Formula	Theory	Remark	Effective gate work function φ_m,eff [eV]
largely disordered Ba on amorphous HfO2 with 4.5 O/nm² between them	r2SCAN	a learned potential made the glass; this method failed its lab check	3.278
largely disordered AgCr on amorphous HfO2	r2SCAN	a learned potential made the glass; this method failed its lab check	3.907